Calculated properties

Al (space group Fm-3m), randomly placed Ru atoms on Al sites, 2.9 per 100 lattice sites by DFT (PBEsol) => density 3.04 g/cm³, volume change from the perfect crystal with as many sites (uncertain by 0.5 points or more) -1.7 %
tetragonal (P42/nmc) ZrO2 with Al on 12.5% of the cation sites and compensating vacancies on 3.12% of the O sites, clamped to the polar phase's (111) plane at +2% biaxial strain, in its own lowest orientation, one quasi-random Zr28Al4O62 cell by r2SCAN+rVV10 (remark: the tetragonal cell is distorted, and is tetragonal only on average) => density 5.588 g/cm³, effective polar phonon frequency 270 cm-1
cubic AlRh (space group Pm-3m), randomly distributed Si_Al substitutional defects, Al-site fraction 24%, overall site fraction 11.8/100 by DFT (PBEsol) (remark: a cell changed shape, which a film might not allow) => density 8.28 g/cm³, volume change from the perfect crystal with as many sites (uncertain by 0.5 points or more) -0.5 %
NiAl (space group Pm-3m), randomly placed Ag atoms on Al sites, 6.1 per 100 lattice sites, or 12% of the Al sites by DFT (PBEsol) => density 6.67 g/cm³, volume change from the perfect crystal with as many sites (uncertain by 0.5 points or more) 2.0 %
polar orthorhombic (Pca21) Hf0.5Zr0.5O2 with La on 9.38% of the cation sites and V on 9.38% of the cation sites, σ = 0, single SQS configuration, Hf13Zr13La3V3O64 by r2SCAN+rVV10 (remark: the polar phase is strongly distorted) => density 7.581 g/cm³, effective polar phonon frequency 255 cm-1